Q: What does r2SCAN give for YIrO5 (C2/c, monoclinic) (remark: has imaginary modes; may be too low, without LO-TO splitting)?
A: The phonon cut-off frequency ν_max is 853 cm-1.